Calculated properties

HSE06 on r2SCAN+rVV10 geometries gives the P21/c monoclinic phase of ZrO2 with Y dopants at 12.5% of cation sites and charge-neutralizing O vacancies at 3.12% of sites (clamped to the polar phase's (001) plane at +2% biaxial strain, in its own lowest orientation, one quasi-random Zr28Y4O62 cell) (remark: not checked against measurements; a more distorted form of the stress-free polar phase is lower) a relative energy (polar Pca2_1 film = 0) of -87.5 meV per formula unit.

ωB97M-V//ωB97X-D3(BJ) predicts that the prereaction complex for gas-phase formation of BBr2OC(CH3)(O) and HBr from BBr3 and CH3C(O)OH by protonolysis (singlet) (remark: not checked against measurements) has a ΔH(298 K) relative to separated reactants of -68.1 kJ mol⁻¹.

DFT (r2SCAN) gives an O atom (bonded to 1 In and 2 Ga; 3.79 Å from the defect) at an O vacancy holding one H (charge -1; as H on metal; the missing O was bonded to 1 In and 2 Ga; nearest metals In at 1.8 Å, Ga at 1.8 Å, Ga at 2.4 Å, Zn at 2.8 Å and In at 2.9 Å) in amorphous indium gallium zinc oxide with an atomic ratio of In:Ga:Zn = 2:3:1 (remark: not checked against measurements; a learned potential made the glass; metals trap two of the electrons, and in HSE06 such forms are almost never as stable as charge +1; without the cell's charged background, about 0.2 eV higher per unit of positive charge; with the core hole its sign may differ) an initial-state chemical shift of the O 1s binding energy from its mean in the defect-free film of 0.35 eV and a change in the atom's initial-state O 1s binding energy on introducing the defect of -0.10 eV.

PW6B95-D3(BJ)//ωB97X-D3(BJ) gives the reactant complex of the gas-phase reaction MoO2(acac)2 + SiH(NH2)3 → MoH(O)2(acac) + Si(NH2)3(OC(CH3)(CHC(O)(CH3))) (singlet; second reactant: a molecular model of a hydride on nitride; surface modeled: silicon nitride; acac: acetylacetonate) (remark: not checked against measurements) a ΔH(298 K) relative to separated reactants of -30.4 kJ mol⁻¹.

DD-r2SCAN gives interstitial W in zinc-blende GaAs (F-43m) (net spin 3 μB at charge +3 and 2 μB at charge +2) (remark: such values missed their lab check) a vertical transition energy for radiative electron capture, initial charge state +3 of 1.16 eV and a vertical absorption energy for exciting a valence band electron to the defect at charge +3 of 0.19 eV.

DFT (PBEsol) gives the band of the Hf-O stretch of O bonded to Ge and Hf (mixed with the skeletal bend at Ge bonded to four O; one mode per cell) at the reacting site after the step Ge-O-H* + Hf(NMe2)4 → Ge-O-Hf(NMe2)3* + HNMe2 (earlier: GeCl4 binds at O-H and loses Cl as HCl, then H2O replaces the grafted group's Cl with OH, releasing HCl (three times)) on (101)-oriented alpha-cristobalite SiO2 with 4.9 Q3 Si-OH surface sites per nm² (1.6 nm² cell) (remark: not checked against measurements; the product may have lower forms; less sure, as it couples to atoms that were held; rough, from few k-points) a total in-plane IR intensity per cell (both components added) of 120 km/mol.

transition-state theory on r2SCAN+rVV10 gives the ligand transfer O* + COCl2 → O-COCl* + Cl*, which hands Cl to a top Ti atom (originally bonded to 5 O) on TiO2 (rutile, P4₂/mnm, clean (110) surface) (1.15 nm² cell) (remark: not checked against measurements; sensitive to the slab's thickness) a log10 of the rate per empty site in s⁻¹ for gas-phase reactant at 1 Torr crossing the barrier at 150 °C of 3.0, a log10 of the rate per empty site in s⁻¹ for gas-phase reactant at 1 Torr crossing the barrier at 250 °C of 2.5, a log10 of the rate per empty site in s⁻¹ for gas-phase reactant at 1 Torr crossing the barrier at 350 °C of 2.1, a log10(k/s⁻¹) from the adsorbed state at 150 °C of 5.0, a log10(k/s⁻¹) from the adsorbed state at 250 °C of 6.3 and a log10(k/s⁻¹) from the adsorbed state at 350 °C of 7.2.

r2SCAN ΔSCF on HSE06 geometries gives an added Al atom (bonded to 5 O at 1.77 to 2.06 Å; 2.1 Å into the amorphous HfO2 from the interface) at an O vacancy with 2 Al in place of 2 Hf beside it (charge 0; 1.1 Å into the amorphous HfO2 from the interface) in a stack of all-amorphous HfO2-on-In3GaZn2O8 stack (remark: atoms' shifts narrowly missed their lab check; one small model of the interface; includes a wider rearrangement of the stack; atoms move off their sites) a core-level Al 2p binding energy (on a scale that puts the mean O 1s line of the amorphous HfO2 at 531 eV, calibrated to one measured line of each element) of 74.47 eV.

DFT (r2SCAN) gives the point defect Pd_i in ordered AlSb0.125As0.875 (F-43m, No. 216) (an ordered alloy) a closest palladium–arsenic distance, charge state +1 of 2.51 Å and a closest palladium–arsenic distance, charge state 0 of 2.56 Å.

TASK on r2SCAN+rVV10 geometries predicts that a SrRuO3/t-PbTiO3 (P4mm)/SrRuO3 (001) junction with RuO2-terminated electrodes at zero bias (short circuit) (17 cation planes thick, ending in PbO, cubic perovskite SrRuO3 strained to fit the film, abrupt single-domain model, with La in place of all the outermost cations at its top interface, polarized away from the top interface, reached by spontaneous reversal from the opposite polarity) (remark: the same calculation in HSE06 missed its lab check; sensitive to spin; carriers spilled into the film in r2SCAN+rVV10, so barriers and fields reflect a pinned band edge, not the interface) has an n-type SBH (polarization away from the interface) of 0.96 eV, an n-type Schottky barrier with polarisation pointing towards the interface of 0.02 eV, a φ_Bp at the interface where P points from the electrode into the film of 1.56 eV and a hole Schottky barrier height with polarization pointing toward the interface of 2.50 eV.

CCSD(T)//ωB97X-D3(BJ) predicts that the gas-phase dissociative ionization e⁻ + GaF3(SMe2) → GaF2(SMe2)⁺ + F + 2 e⁻ (remark: not checked against measurements) has a 0 K thermochemical threshold energy of 12.47 eV.

hybrid DFT (HSE06) predicts that the Au_Si–Se_Si complex in c-Si (charge +2, spin 1/2, about Cs symmetry, nucleus: Si with 4 Si at 2.35 to 2.36 Å, 3.76 Å from the atom with the most spin, mean of 2 alike) (remark: the isotropic part lacks core polarization) has an A_iso(²⁹Si) of -16.3 MHz and a silicon-29 dipolar hyperfine coupling constant (A∥ − A_iso)/2 of -4.83 MHz.

r2SCAN+rVV10 predicts that TiO2 in the rutile structure with Lu on 1 of the Ti sites and F on 1 of the O sites in 16 formula units (lowest arrangement found, stress-free, space group Cm, the ideal rutile cell's axes a ≤ b) (remark: not checked against measurements; the rutile cell can't hold a distortion that may lower it) has a lattice constant a of 4.611 Å, a b of 4.611 Å, a lattice parameter c of 2.978 Å, a V/Z of 31.66 Å³ and a maximum deviation of the cell angles from 90° of 0.2 degrees.

LAK on r2SCAN geometries predicts that an O atom (bonded to 2 In and 2 Ga; 3.34 Å from the defect) at an O vacancy (charge 0; the missing O was bonded to 1 In and 2 Ga; nearest metals In at 1.8 Å, Ga at 1.8 Å, Ga at 2.7 Å, Ga at 3.0 Å and In at 3.6 Å) in a-InGaO (In:Ga = 2:1) (remark: such values missed their lab check; a learned potential made the glass; the structure isn't a minimum in HSE06; it may ionize in a larger cell) has a ¹⁷O quadrupolar coupling constant C_Q of -1.09 MHz.

LC-ωPBE-D3(BJ)/SMD//B3LYP-D4 gives H2PO4⁻ attack on a Si(CH3)3-NHSiH3 cluster representing SiCN with Si–N bond rupture in aqueous medium (3 further explicit waters, etchant at 1 mol/L, direct path with no adduct) (remark: this method missed its lab check; ωB97M-V's Si-N barriers are far below those from measured etch rates) a Δ‡G at 25 °C (greatest increase from the reactants or any preceding local minimum) of 83.5 kJ mol⁻¹ and a log10 k (Eyring, per bond, k in s⁻¹, 25 °C, 1 M etchant) of -1.8.

DFT (r2SCAN) predicts that an extra Ru atom in amorphous Y2O3 (charge +1, Fermi level at mid-gap, mean over cells' lowest sites) (remark: not checked against measurements; a learned potential made the glass; the glass settled further in some cells) has a solution energy referenced to bulk Ru of 2.73 eV and a solution energy relative to an isolated Ru atom of -3.54 eV.

hybrid DFT (HSE06) predicts that Mn on As's site in alpha-As2Te3 (C2/m) (on the 4i site with 6 Te neighbours at a mean 2.88 Å) (remark: this charge state isn't settled) has a closest manganese–tellurium distance, charge state +1 of 2.70 Å, a magnitude of the Mn displacement from its lattice site for defect charge +1 of 0.11 Å, a closest manganese–tellurium distance, charge state 0 of 2.70 Å, a magnitude of the Mn displacement from its lattice site for defect charge 0 of 0.12 Å, a closest manganese–tellurium distance, charge state -1 of 2.83 Å and a magnitude of the Mn displacement from its lattice site for defect charge -1 of 0.07 Å.

DD-PBE0 on HSE06 geometries predicts that the point defect Li_C in C (Fd-3m, No. 227) (charge +1, spin 1, about C3v symmetry, nucleus: Li with 10 C at 1.73 to 2.43 Å, part of the defect, 1.73 Å from the atom with the most spin) (remark: may be spin-contaminated) has an isotropic HFCC of ⁷Li of 63.0 MHz, an anisotropic ⁷Li hyperfine constant b (A∥ = a + 2b) of -6.21 MHz, a ⁷Li quadrupolar coupling constant C_Q of -0.10 MHz and a Voronoi atomic spin population ρ of 0.214 electrons.

r2SCAN on HSE06 geometries gives the Cu_Zn–N_O complex in zincite (OZn) (charge +3, spin 1/2, about Cs symmetry, nucleus: O with 1 Cu at 1.81 Å and 3 Zn at 1.96 to 2.02 Å, 2.84 Å from the atom with the most spin, mean of 2 alike) (remark: may be spin-contaminated; in a test radical the isotropic part was over 25% off the all-electron value) a ¹⁷O A_iso of -0.45 MHz and an anisotropic ¹⁷O hyperfine coupling constant b (A∥ = a + 2b) of 4.59 MHz.

RPBE predicts that Ag_Al at the (211) twin boundary in θ-CuAl2 (1.36 solute atoms per nm²) (remark: not checked against measurements; may include another fault beside the boundary) has a lowest segregation energy relative to the same kind of site in bulk CuAl2 (negative if bound) of -0.34 eV.

transition-state theory on r2SCAN+rVV10 predicts that the reaction Si-CH3 + HBr → Si-Br + CH4 of one molecule with one Si-CH3 bond in hydrogenated amorphous silicon carbide (a-SiC:H, 42 at.% H, Si40C44H60 cell) (at one 1.86 Å bond picked as typical, with the attacked Si bonded to 4 C, and the leaving C to 3 H and 1 Si at angles of 107°, 113° and 114° to the bond) (remark: not checked against measurements; the glass is a bond-switching model; the highest of 2 saddles; no tunnelling or back reaction) has a base-10 logarithm of the ZPE-inclusive rate prefactor in s⁻¹ at 25 °C of 10.7, a log10 of the reaction rate constant k in s⁻¹ at 400 °C, starting from the molecular precursor state beside the bond of 0.2, a base-10 logarithm of the per-bond reaction rate in s⁻¹ under equilibrium with the gas phase (p = 1 bar, T = 400 °C) of -8.4, a base-10 logarithm of the ZPE-inclusive rate prefactor in s⁻¹ at 400 °C of 11.8, a log10 of the reaction rate constant k in s⁻¹ at 900 °C, starting from the molecular precursor state beside the bond of 5.4 and a base-10 logarithm of the per-bond reaction rate in s⁻¹ under equilibrium with the gas phase (p = 1 bar, T = 900 °C) of -2.6.

CCSD(T)//ωB97X-D3(BJ) gives the gas-phase dissociative electron attachment e⁻ + ZnCl2(NHMe2) → ZnCl(NHMe2) + Cl⁻ (remark: not checked against measurements) a 0 K thermochemical threshold energy of 1.21 eV.

DFT (PBEsol) gives Pca2₁ ZrO2 with 12.5% Ga on cation sites, compensated by vacancies on 3.12% of O sites (clamped to the polar phase's (001) plane at 0% biaxial strain, in its own lowest orientation, one quasi-random Zr28Ga4O62 cell) (remark: not checked against measurements; the polar phase is strongly distorted; the best-oriented polar phase is strongly distorted) a relative energy (polar Pca2_1 film = 0) of 0.0 meV per formula unit.

harmonic transition-state theory on RPBE//rev-vdW-DF2 gives the reaction Ru(CH2CHCHCH2)(PhEt)* → Ru(PhEt)* + CH2CHCHCH2* on Ru(0001) precovered with 7.5 H per nm² (1.59 nm² cell, PhEt: ethylbenzene) (remark: a bond is so stretched that an adsorbate may be little more than its pieces; the barrier may be far too high, as the path may not begin at the reactant's lowest pose; DFT didn't follow the whole path; may be too fast, as any rise to the separated fragments isn't counted) a log10(k_f/s⁻¹) at 200 °C of -2.6, a log10(k_f/s⁻¹) at 300 °C of 0.0 and a log10(k_f/s⁻¹) at 400 °C of 1.8.

r2SCAN with semicore states gives a Ga atom (bonded to 4 O at 1.80 to 1.89 Å) in amorphous indium gallium zinc oxide with an atomic ratio of In:Ga:Zn = 3:2:1 (defect-free, quenched sample 6) (remark: such values missed their lab check; a learned potential made the glass) a ⁷¹Ga QCC (C_Q) of 22.5 MHz.

DFT (r2SCAN) predicts that an O atom (bonded to 2 In and 1 Zn; 2.54 Å from the defect) at an O vacancy holding one H (charge +1; as H on metal; the missing O was bonded to 4 In; nearest metals In at 2.0 Å, In at 2.4 Å, In at 2.4 Å, In at 2.9 Å and In at 3.4 Å) in amorphous In-Zn oxide (In:Zn = 5:1) (remark: not checked against measurements; a learned potential made the glass; without the cell's charged background, about 0.2 eV higher per unit of positive charge; with the core hole its sign may differ) has an initial-state chemical shift of the O 1s binding energy from its mean in the defect-free film of 0.04 eV and a change in the atom's initial-state O 1s binding energy on introducing the defect of 0.04 eV.

RPBE//rev-vdW-DF2 predicts that the cleavage of AlH(CH3)2* into Al(CH3)2* and H* on the (110) face of Al/Ni-terminated NiAl predosed with 2.4 acac per square nanometre (1.64 nm² cell, acac: acetylacetonate) has an apparent activation energy relative to the gas-phase reactant of -0.34 eV.

RPBE//r2SCAN+rVV10 predicts that the reaction CoCl2(CO)* + 2 H* (on O) → Co vacancy holding 2 H + CoCl2(CO)(g) at a top Co atom (originally bonded to 5 O) on clean CoO(100) surface (1.42 nm² cell) (remark: not checked against measurements; a state may be metastable; a structure isn't fully relaxed; another spin state is close in energy; its electronic state is in doubt) has a desorption energy of the volatile etch product of 1.76 eV.

r2SCAN+rVV10 gives the reaction B-O + HCl → B-Cl + H-O of one molecule with one B-O bond in borosilicate glass with four B to 15 Si (modelled as Si30B8O72) (at one 1.36 Å bond picked for a low transition state, with the attacked B bonded to 3 O, and the leaving O to 1 B and 1 Si at an angle of 138° to the bond, before the molecule comes) (remark: the glass is a bond-switching model) a Bader effective charge of the B being attacked of 2.44 e and a Bader charge on the leaving O atom of -1.62 e.

optB88-vdW//rev-vdW-DF2 predicts that the reaction HCl* → Cl* + H* on Al-terminated RuAl(100) precovered with 5.6 Cl per nm² (1.07 nm² cell) (remark: not checked against measurements; an adsorbed state may be short-lived; the search may have missed a lower arrangement of the layer) has a ΔE_rxn (species adsorbed separately) of -1.04 eV.

hybrid DFT (HSE06) gives the point defect Fe_La in hexagonal La2O3 (P-3m1, No. 164) (net spin 5 μB at charge 0 and 4 μB at charge -1) (remark: such values missed their lab check) a Franck–Condon relaxation energy in charge state 0 after a vertical transition from charge state -1 of 1.80 eV and a Franck–Condon relaxation energy in charge state -1 after a vertical transition from charge state 0 of 1.31 eV.

TASK predicts that the H interstitial at the SiO2/Si0.75Ge0.25(110) interface (Si0.75Ge0.25 strained to Si) (9.4 Å into the Si0.75Ge0.25 from interface 2, bonded to 1 Ge + 1 Si at charge +1, bonded to 1 Si at charge -1) (remark: one site in one model; a metastable level in HSE06; includes a wider rearrangement of the stack; the same calculation in HSE06 missed its lab check) has a (+1/0) charge transition level above the VBM of Si0.75Ge0.25 of 0.50 eV.